Compound  Space group  Functional  Remark  Formation energy referenced to the Fd-3m phases of CdGa2O4 and ZnGa2O4 [meV per atom]
ZnCdGa4O8  F-43m  TPSS  doubtful: it includes the strain energy of another functional's geometry  14.19